Calculated properties

Na₂HTeSO₅F₃ (P2₁/c, no. 14)
functional: r2SCAN
field gradient Vzz (H): 3.04 ×10²¹ V/m²
field gradient's asymmetry (H): 0.09
quadrupole coupling size (H): 0.210 MHz
highest NQR line (H): 0.162 MHz
field gradient Vzz (Te): -51.8 ×10²¹ V/m²
field gradient's asymmetry (Te): 0.05

Pd5Au2In (I4/mmm)
functional: r2SCAN
field gradient Vzz (In): -1.74 ×10²¹ V/m²
field gradient's asymmetry (In): 0.00
quadrupole coupling size (In): 32.4 MHz
highest NQR line (In): 5.41 MHz